Calculated properties

Sr2Rh4GaAs3 (P-4m2) by DFT (r2SCAN) -> imaginary part of the interband dielectric function at 3 eV 7.8, imaginary part of the interband dielectric function at 5 eV 5.4
Y5ZrIr6 (Cmmm) by DFT (r2SCAN) -> mean Bader atomic volume of yttrium 13.6 Å3, mean Bader atomic volume of zirconium 12.9 Å3, mean Bader atomic volume of iridium 25.7 Å3
HfPt5Au2 (I4/mmm) by DFT (r2SCAN) -> unscreened Drude ħω_p 3.01 eV, lowest of the three principal unscreened plasma energies 2.88 eV, fraction of incident sunlight absorbed by an opaque specimen 37 %, VLT (10 nm film) 14 %, bandwidth of hyperbolic dispersion 0.00 eV, average interband ε₂ between 800 and 2500 nm 57
Ag2HfF6 (P21/c) by DFT (r2SCAN) -> electron DOS mass mde 0.59 m0, effective density of states for electrons at T = 300 K 1.1e+19 per cm³, ΔE to next CB 1.69 eV, effective mass of holes 14 m0, hole DOS effective mass 17 m0, effective density of states for holes at T = 300 K 1.8e+21 per cm³
magnesium aluminate (Pnma) by DFT (r2SCAN) -> energy separation between the two highest valence bands 0.12 eV
Ca6AsP2Cl3 (C2/m) by r2SCAN+rVV10 shifted to the HSE06 gap -> calculated onset energy in excess of the band gap Eg 0.24 eV, threshold energy for direct absorption of 10 per micrometer 2.73 eV, absorption coefficient at 589 nm from direct transitions 0.00 per μm, ideal solar conversion efficiency of a 0.5 micron thick PV cell without phonon-assisted absorption 12.5 %
Ca3Ce2UN6 (C2/m) by DFT (r2SCAN) -> cerium 5d occupation number per atom 1.6, Ce 5d-band center vs. EF (occupied states) -3.23 eV, cerium 4f occupation number per atom 1.0, Ce 4f-band center vs. EF (occupied states) -1.26 eV, uranium 6d occupation number per atom 1.9, U 6d-band center vs. EF (occupied states) -3.58 eV
Ba6As2ON (P21/c) by r2SCAN+rVV10 -> cell volume per atom 30.1 Å³/atom
Y3Ga5TiO14 (P321) by DFT (r2SCAN) -> mean Bader atomic volume of yttrium 12.9 Å3, mean Bader atomic volume of gallium 8.1 Å3, mean Bader atomic volume of titanium 6.9 Å3, mean Bader atomic volume of oxygen 13.6 Å3
C4H2Cl2N2 (P21/c) by r2SCAN+rVV10 -> ⟨q_Bader⟩(C) 0.66 e, ⟨q_Bader⟩(H) 0.14 e, ⟨q_Bader⟩(N) -1.26 e, ⟨q_Bader⟩(Cl) -0.20 e
ordered W0.5Mo0.5TeSe (P3m1) by r2SCAN shifted to the HSE06 gap+SOC -> ordinary refractive index at 589 nm 4.72, refractive index at 589 nm for light polarized along c 3.73
LaHfRh (P4/nmm) by DFT (r2SCAN) -> La 5d contribution to N(EF) in states per eV per La atom 1.19, La 4f contribution to N(EF) in states per eV per La atom 0.098, Hf 5d contribution to N(EF) in states per eV per Hf atom 0.88, Rh 4d contribution to N(EF) in states per eV per Rh atom 0.25